formula  symmetry  case  theory  remark  substitution energy [eV]
MnTiVSe4  P1  Hf substituting for Ti, 1 in 4  hybrid DFT (HSE06)  -  -0.66
MoSi2-type AlAu<sub>2</sub>  -  Pt dopant on an Al site (Pt<sub>Al</sub>), 1-in-9 replacement  BLYP  doubtful: it includes the strain energy of another functional's geometry  1.18
CrMn₂AuN  P2  Sb_Au, 1 in 6  DFT (PBEsol)  doubtful  0.29
ordered In<sub>0.25</sub>Ga<sub>0.75</sub>P<sub>0.25</sub>As<sub>0.75</sub>  P1  Pb dopant on a Ga site (Pb<sub>Ga</sub>) (next to 3 As and 1 P), 1-in-12 replacement  DFT (LDA)  doubtful: it includes the strain energy of another functional's geometry  1.51